- Ba6TeSe5 in C2/m: r2SCAN+rVV10 vibrational free energy (50 K) 16 meV/atom, vibrational free energy (100 K) 9 meV/atom, vibrational free energy (200 K) -22 meV/atom, vibrational free energy (298 K) -64 meV/atom, vibrational free energy (600 K) -238 meV/atom, vibrational free energy (1000 K) -530 meV/atom
- SnZrO3 in R-3: r2SCAN+rVV10 vibrational free energy (50 K) 58 meV/atom, vibrational free energy (100 K) 56 meV/atom, vibrational free energy (200 K) 44 meV/atom, vibrational free energy (298 K) 24 meV/atom, vibrational free energy (600 K) -73 meV/atom, vibrational free energy (1000 K) -259 meV/atom
- Sc2Te3 in R-3: r2SCAN+rVV10 vibrational free energy (50 K) 24 meV/atom, vibrational free energy (100 K) 19 meV/atom, vibrational free energy (200 K) -5 meV/atom, vibrational free energy (298 K) -40 meV/atom, vibrational free energy (600 K) -192 meV/atom, vibrational free energy (1000 K) -453 meV/atom
- BaMg2P2O8 in R-3: r2SCAN vibrational free energy (50 K) 89 meV/atom, vibrational free energy (100 K) 87 meV/atom, vibrational free energy (200 K) 80 meV/atom, vibrational free energy (298 K) 66 meV/atom, vibrational free energy (600 K) -7 meV/atom, vibrational free energy (1000 K) -156 meV/atom